Simulation summary

diffusion of the pair of substitutional Cl and a vacancy on Ru sites along the Σ5 (310)[001] symmetric tilt grain boundary in CsCl-type RuAl
functional: RPBE
remark: not checked against measurements; a path might leave an antisite behind
migration barrier in the easiest direction minus the bulk's: -0.75 eV
migration barrier in the easiest direction minus the bulk's, plus the segregation energy: -3.06 eV

EtSH adsorbed on bare 4H-SiC(11-20), molecular adsorption, coverage 0.93 nm⁻²
functional: r²SCAN+rVV10
remark: at best metastable, as a reacted form is lower in r2SCAN+rVV10
net Bader charge on the adsorbate: 0.01 e
vacuum level shift on adsorption: -1.18 eV

zinc-blende ZnS (space group F-43m), interstitial Ti
functional: r²SCAN with HSE06 band edges
remark: a lower state may be missing
zero phonon line (hole capture at charge +1): 1.78 eV
relaxation energy (hole capture at charge +1): 0.31 eV
mean phonon energy (hole capture at charge +1): 35 meV
lower bound on the Huang Rhys factor (hole capture at charge +1): 8.9
classical barrier to nonradiative capture (hole capture at charge +1): 1.74 eV
emission width at 300 K (hole capture at charge +1): 0.32 eV

MgO, complex formed by Mg-site Sc and Mg-site Li, charge +1, spin 1/2, about Cs symmetry, nucleus: O with 6 Mg at 2.08 to 2.14 Å, 2.93 Å from the atom with the most spin, mean of 2 alike
functional: r²SCAN on HSE06 geometries
remark: HSE06, which gave the structure, may spread the hole too far
quadrupole coupling eQVzz/h of ¹⁷O: -0.88 MHz
net spin on the atom (in its Voronoi cell): 0.046 electrons

amorphous ternary oxide containing indium and gallium in a mole ratio of 2 to 1, O atom (bonded to 4 In; 3.74 Å from the defect) at interstitial H (charge +1; as a hydroxyl; nearest metals Ga at 2.4 Å, Ga at 2.4 Å, Ga at 2.4 Å, In at 2.8 Å and In at 2.9 Å)
functional: LAK on r²SCAN geometries
remark: such values missed their lab check; a learned potential made the glass
quadrupole coupling C_Q of ¹⁷O: -1.54 MHz

CuAu-type InGaAs₂, complex formed by an As-site vacancy and Ga-site Be, In and Ga in alternate (001) planes (the real alloy is mostly random), charge +2, Cs symmetry, local vibrational mode: the highest of 3, mainly a stretch of As-Be
functional: HSE06 at r²SCAN's lattice
harmonic wavenumber (64-site cell, one k-point): 546 cm-1

polar orthorhombic (Pca21) ZrO2 with Sc on 12.5% of the cation sites and compensating vacancies on 3.12% of the O sites, (001) film at 0% biaxial strain, one quasi-random Zr28Sc4O62 cell, single domain, axis 1 the long one and 3 along the polarization as counted from fluorite
functional: r²SCAN
remark: not checked against measurements; functionals disagree widely
piezoelectric constant d33,f of a clamped film (along its normal): -1.30 pm/V

Cu (space group Fm-3m), randomly distributed Mg_Cu substitutional defects, 12.0 defects per 100 lattice sites
functional: PBEsol
density: 8.13 g/cm³
volume change from the perfect crystal with as many sites (uncertain by 0.5 points or more): 6.6 %

isolated W adatom on Ru(0001) whose top layer contains Mo at a fraction of 1/4
functional: PBEsol
remark: the same calculation in r2SCAN+rVV10 missed its lab check on metal adatoms; the added element's arrangement is assumed
adsorption energy from the free atom (negative if bound): -7.834 eV

antipolar orthorhombic Pbca ZrO₂ with cation fractions of 6.25% magnesium and 6.25% molybdenum, fully relaxed, single Zr₂₈Mg₂Mo₂O₆₄ SQS
functional: r²SCAN+rVV10
volume per cation site: 33.24 Å³

Al(111) (clean surface), ordered monolayer of the thiol C11H24OS (R-SH → RS* + ½ H2, R = 11-hydroxyundecyl), coverage 4.15 molecules nm⁻², 2 per surface cell
functional: rev-vdW-DF2
remark: this kind of calculation missed its lab check; such tilts were far too large
mean tilt of the tails from the surface normal: 42.5 degrees

monoclinic ZrO₂, space group P21/c, doped with holmium (6.25% of cation sites) and containing 1.56% compensating oxygen vacancies, fully relaxed, single Zr₃₀Ho₂O₆₃ SQS
functional: r²SCAN+rVV10
mean static permittivity (at fixed strain): 19.3
lowest principal static permittivity (at fixed strain): 16.3
middle principal static permittivity (at fixed strain): 20.0
highest principal static permittivity (at fixed strain): 21.6

cleavage of the Mo–O bond by HF in water for the MoO₂(OH)-OMoO₂OH cluster model of MoO₃, with 6 extra explicit water molecules and 1 M etchant, route where the new group first attaches to the metal
functional: ωB97M-V/C-PCM//B3LYP-D4
remark: this method missed its lab check; the change with temperature is unreliable; the metal has fewer neighbors than in many solids, so may react far more easily than its film; the metal may hold too few waters; ωB97M-V's barriers on metals are below measured ones; forms with a further bridge, which can be much lower, were left out
log10 of the Eyring rate per bond in s⁻¹ (80 °C, 1 mol/L of etchant): 3.4

O vacancy in the interfacial region between HfO₂ and the Ga-terminated GaAs(001) substrate, 1.1 Å into the amorphous HfO2 from interface 2, the lower cation-terminated (001) face of GaAs against HfO2, at a site bonded to 1 Ga + 2 Hf
functional: r²SCAN
remark: one site in one model; shallow levels aren't counted; includes a wider rearrangement of the stack; the defect moves or rebonds away from this site; a lower structure may be missing
stable charge across the gap of GaAs: 2 e

GaN, complex formed by Ga-site Mn and Ga-site Ca, spin magnetic moments of 2 and 3 μB in charge states +1 and 0, respectively
functional: r²SCAN
mass-weighted displacement ΔQ between the charge states (+1/0): 1.34 amu^½ Å
largest displacement of an atom between the charge states (+1/0): 0.13 Å

Si₀.₅Ge₀.₅(100)-p(2×2) (clean, buckled dimers), one impact of a neutral 50 eV Ar atom, incidence along the surface normal, impact parameter 0.68 Å with respect to Ge at 4.4 Å depth and 1.25 Å with respect to Si at 5.8 Å depth, surface temperature 0 K, depth counted downward from the top host atom
functional: r²SCAN molecular dynamics
remark: one trajectory, not a mean
kinetic energy of the slab (at 0.8 fs): 0.00 eV
kinetic energy of the slab (at 5 fs): 0.00 eV
kinetic energy of the slab (at 9.2 fs): 0.00 eV
kinetic energy of the slab (at 13.4 fs): 0.01 eV
kinetic energy of the slab (at 17.7 fs): 0.04 eV
kinetic energy of the slab (at 22 fs): 0.18 eV

polar orthorhombic (Pca21) Hf0.5Zr0.5O2 with Sr on 6.25% of the cation sites and Nb on 12.5% of the cation sites, stress-free, one quasi-random Hf13Zr13Nb4Sr2O64 cell, single domain, axis 1 the long one and 3 along the polarization as counted from fluorite
functional: r²SCAN+rVV10
remark: not checked against measurements
piezoelectric constant d33: -0.7 pm/V
piezoelectric constant d31: -4.9 pm/V
piezoelectric constant d32: -4.1 pm/V
piezoelectric constant d15: -2.1 pm/V
piezoelectric constant d24: 12.7 pm/V
piezoelectric constant d33,f of a clamped film (along c): -3.32 pm/V

amorphous phase of In-Ga-Zn-O with 2:1:1 cation stoichiometry, nearest metal to an H on metal at an O vacancy holding one H (charge -1; with two electrons trapped on metals)
functional: r²SCAN ΔSCF
remark: not checked against measurements; a learned potential made the glass; without the cell's charged background, about 0.2 eV higher per unit of positive charge; most sites may ionize in a larger cell; some sites include a lasting rearrangement of the glass; most sites are probably less stable than at charge +1
core-level In 3d binding-energy shift (relative to its element's mean in the defect-free film, mean over 10 sites where that is In): -0.13 eV
core-level In 3d binding-energy shift (relative to its element's mean in the defect-free film, lowest of 10 sites where that is In): -0.57 eV
core-level In 3d binding-energy shift (relative to its element's mean in the defect-free film, highest of 10 sites where that is In): 0.15 eV
core-level In 3d binding-energy shift (relative to its element's mean in the defect-free film, mean over the 6 sites where it's bonded to 4 O and 1 H): -0.03 eV
core-level In 3d binding-energy shift (relative to its element's mean in the defect-free film, mean over the 4 sites where it's bonded to 5 O and 1 H): -0.29 eV
core-level Zn 2p binding-energy shift (relative to its element's mean in the defect-free film, mean over 13 sites where that is Zn): 0.01 eV

alpha-Al₂O₃ (space group R-3c), complex formed by Cu at an interstitial site and Al-site Zn, charge +1, spin 1/2, about C1 symmetry, nucleus: Cu with 6 O at 1.95 to 2.09 Å, 1 Zn at 2.18 Å and 1 Al at 2.28 Å, part of the defect and with the most spin
functional: DD-PBE0 on HSE06 geometries
remark: not checked against measurements
quadrupole coupling eQVzz/h of ⁶³Cu: 134 MHz

amorphous phase of In-Ga-Zn-O with 1:4:1 cation stoichiometry, Ga atom (bonded to 4 O at 1.80 to 1.98 Å), sample 6, generated by quenching, no defect introduced
functional: LAK on r²SCAN geometries
remark: such values missed their lab check; a learned potential made the glass
quadrupole coupling C_Q of ⁷¹Ga: 28.8 MHz

SiO₂(101) (α-cristobalite, 4.9 single silanols/nm²), band of the antisymmetric deformation of CH3 bonded to N (the lower in wavenumber of 2 such; one mode per cell) at the reacting site before the step O-Hf(NEtMe)(OH)2* + H2O → O-Hf(OH)3* + HNEtMe (earlier: Hf(NEtMe)4 binds at O-H and loses NEtMe as HNEtMe, then H2O replaces the grafted group's NEtMe with OH, releasing HNEtMe (twice)), A_cell = 1.6 nm²
functional: rev-vdW-DF2
remark: not checked against measurements
infrared intensity (per cell, field normal to the surface): 2.2 km/mol

Ge(100)-(2×1), with one Br on each dimer atom, etch step (*Ge)GeBr3 + HCl(g) → *GeH + GeBr3Cl(g) (HCl breaking the last Ge-Ge back bond; once the site has reacted with 2 Br2), 1.28 nm² cell
functional: r²SCAN+rVV10
remark: includes the strain of a crowded layer; other bonds change too; the saddle covers only a later part of the step
Ge-Cl distance at the transition state (a bond that the reaction forms): 2.64 Å
Ge-H distance at the transition state (a bond that the reaction forms): 1.80 Å
Cl-H distance at the transition state (a bond that the reaction breaks): 1.57 Å
Ge-Ge distance at the transition state (a bond that the reaction breaks): 5.36 Å
lower bound on the transition state's imaginary frequency: 423 cm-1

diamond (C), Ce substitutional, zero net charge
functional: PBEsol (partly with r²SCAN force constants) + T-matrix
remark: not checked against measurements; from a small supercell, whose images affect the defect strongly
lowest resonant phonon-scattering frequency (sharp or broad, from the scattering phase shifts): 3.5 THz

O interstitial near SiO₂ on polar-face 4H-SiC, 2.2 Å into the 4H-SiC from interface 2, the C face, (000-1), of 4H-SiC against SiO2, bonded to 3 Si at charge +2, bonded to 1 C + 2 Si at charge -2
functional: TASK
remark: one site in one model; includes a wider rearrangement of the stack; involves a charge that breaks a bond of the interface's own; the defect moves or rebonds away from this site; its depth differs with its charge; the same calculation in HSE06 missed its lab check
transition level above valence band of 4H-SiC (+2/+1): 0.61 eV
transition level above valence band of 4H-SiC (+1/0): 1.56 eV

Rh(111) (clean surface), ordered monolayer of the carboxylic acid C8H8O2 (R-COOH → RCOO* + ½ H2, R = benzyl), coverage 4.02 molecules nm⁻², 2 per surface cell
functional: rev-vdW-DF2
mean number of bonds to the surface: 2 per molecule
mean bond length from the molecule's O to the surface's Rh: 2.08 Å

bimolecular gas-phase insertion step SiF₂ + Pt(CH₃)₂(CO)₂ → Pt(SiF₂CH₃)(CH₃)(CO)₂
functional: transition-state theory with Eckart tunneling on ωB97M-V//ωB97X-D3(BJ)
remark: this method missed its lab check on rates; may be far slower at low pressure
log10 of the reaction probability per collision (100 °C, high-pressure limit): -8.3
log10 of the reaction probability per collision (200 °C, high-pressure limit): -7.8
log10 of the reaction probability per collision (300 °C, high-pressure limit): -7.4
log10 of the reaction probability per collision (400 °C, high-pressure limit): -7.1

a bilayer of MoSiGeN4 (N-Ge-N-Mo-N-Si-N from the bottom) on MoSi2N4 sliding from AbBcBbA BcCaCcB to AbBcBbA CaAbAaC stacking, sites lettered from the bottom, anions in capitals, strained to a common lattice
functional: rev-vdW-DF2
remark: not checked against measurements
lattice constant: 2.928 Å
change in the electrostatic potential step (vacuum above minus below): -214.1 mV
switchable 2D polarization (half the magnitude of the change in the vertical dipole per area): 0.948 pC/m
peak interlayer shear stress (out of AbBcBbA BcCaCcB stacking): 538 MPa

ZnF₂(110) slab, ligand transfer F* + AlCl3 → Cl* + AlFCl2, which hands Cl to a top Zn atom (originally bonded to 5 F), A = 1.65 nm² per surface cell
functional: r²SCAN+rVV10
remark: not checked against measurements
energy of the most strongly bound state found (relative to the separated reactants): -3.46 eV
reaction energy (from the most strongly bound state found to the separated products): 2.98 eV

gas-phase reaction CpTa(CO)₄ + HCl → TaCl(CO)₄ + cyclopentadiene
functional: ωB97M-V//ωB97X-D3(BJ)
Eckart tunneling factor at the highest transition state (100 °C): 1
Eckart tunneling factor at the highest transition state (200 °C): 1
Eckart tunneling factor at the highest transition state (300 °C): 1
Eckart tunneling factor at the highest transition state (400 °C): 1

am-InGaZnO₄, O atom (bonded to 3 In; 3.28 Å from the defect) at an O vacancy with one H 2.2 Å away (charge -1; as H on metal; the missing O was bonded to 1 In, 1 Ga and 1 Zn; the metals nearest to the vacant site are In at 1.6 Å, Ga at 1.7 Å, Zn at 2.5 Å, Zn at 2.7 Å and Ga at 3.7 Å)
functional: r²SCAN
remark: such values missed their lab check; a learned potential made the glass; metals trap two of the electrons, and in HSE06 such forms are almost never as stable as charge +1
quadrupole coupling C_Q of ¹⁷O: 5.53 MHz
field-gradient asymmetry η: 0.41

HfO₂(001) (monoclinic, clean surface), surface Hf atom (bonded to 4 O, and to Cl of the adsorbate; 0.8 Å below the adsorbate-free surface's top heavy atom) beside reacted Cl2 (split into Cl (on Hf) and Cl (on O)), coverage 0.95 × 10¹⁴ cm⁻²
functional: r²SCAN on r²SCAN+rVV10 geometries
remark: the surface is metastable, as it has a lower form; other products may be lower
Bader charge of Hf (ground state): 2.52 e
Bader charge of Hf (with the core hole, counting its charge): 2.64 e

amorphous phase of In-Ga-Zn-O with 10:1:1 cation stoichiometry, In atom (bonded to 6 O; 2.81 Å from the defect) at interstitial H (charge +1; as a hydroxyl; nearest metals In at 2.8 Å, In at 2.9 Å, In at 2.9 Å, In at 3.0 Å and In at 3.0 Å)
functional: LAK on r²SCAN geometries
remark: such values missed their lab check, which had only other elements; a learned potential made the glass; includes a lasting rearrangement of the glass
quadrupole coupling C_Q of ¹¹⁵In: -307 MHz